First-principles data

Calculations on the reaction cyclo[CH2CHCHCHCHCH]* → C6H6* + H* on Si/Ti-terminated Ti5Si3(0001) with rev-vdW-DF2 (remark: not checked against measurements; the program warned about an electronic state) yield a ΔE_rxn (species adsorbed separately) of -1.25 eV.

With rev-vdW-DF2//r²SCAN+rVV10, we obtain for the etch step *RuO + *F → RuOF(g) (the Ru is an adatom, and takes F from the terrace) on F-covered Ru(10-10) (1.1 F atoms per nm² on the terrace) (0.92 nm² cell) (remark: not checked against measurements; its electronic state is in doubt; r2SCAN+rVV10's magnetism here may be an artefact) a reaction energy, final state the adsorbed product in its most stable form found of -0.36 eV.

With RPBE//rev-vdW-DF2, we obtain for the Rh(CHD)* → Rh(cyclo-CH2CHCHCHCHCH)* + H* step on Rh(100) (chd: 1,3-cyclohexadiene) (remark: this method puts whole depositions too far uphill; a bond is so stretched that an adsorbate may be little more than its pieces) a ΔE_rxn (species adsorbed separately) of -0.19 eV.

With RPBE//rev-vdW-DF2, we obtain for SiH4* → SiH3* + H* on Mo(321) precovered with 10.8 F/nm² (1.11 nm² cell) (remark: not checked against measurements; the layer rearranges into a higher form than its reference, and a lower one may exist; an adsorbed state may be short-lived; it may split as it lands) a ΔE_rxn (species adsorbed separately) of -0.24 eV.